First-principles data

Calculations on HfO2 (polar orthorhombic Pca2₁) doped with Ba on 3.12% of the cation sublattice and charge-balanced by vacancies on 1.56% of O sites ((111) film, 0% biaxial strain, Hf31BaO63 SQS cell, homogeneous polarization switching via Pbcm with O crossing the cation planes) with PBEsol (remark: the same calculation in r2SCAN+rVV10 missed its lab check; real films switch at far lower fields) yield a forward intrinsic coercive field (maximum-slope estimate from the switching path) of 20.5 MV/cm and a backward-switching intrinsic Ec, from the steepest gradient of the energy–polarization path of 18.8 MV/cm. With PBEsol, we obtain for polar orthorhombic (Pca21) Hf0.5Zr0.5O2 with Ce on 6.25% of the cation sites (-2% biaxially strained (111) film, disorder represented by a single Hf15Zr15Ce2O64 SQS, concerted polarization flip along the tetragonal pathway) (remark: the same calculation in r2SCAN+rVV10 missed its lab check; real films switch at far lower fields) a forward intrinsic coercive field (maximum-slope estimate from the switching path) of 8.9 MV/cm and a backward-switching intrinsic Ec, from the steepest gradient of the energy–polarization path of 9.9 MV/cm.